Within r2SCAN, In<sub>2</sub>Ga<sub>2</sub>PAs<sub>3</sub> in P3m1, no. 156 (under uniaxial strain of +3.6% in the [0001] direction) is found to have a volume per atom of 25.5 Å3/atom.

Within PBEsol+D3, BaCaTe<sub>2</sub> in P4/mmm, no. 123 is found to have a volume per atom of 36.5 Å3/atom.

Within r2SCAN, LuCuOS in P4/nmm, no. 129 (at 5 GPa) is found to have a volume per atom of 13.9 Å3/atom.

Within r2SCAN, CsSnCO<sub>3</sub>F in P-6m2, no. 187 is found to have a volume per atom of 17.5 Å3/atom.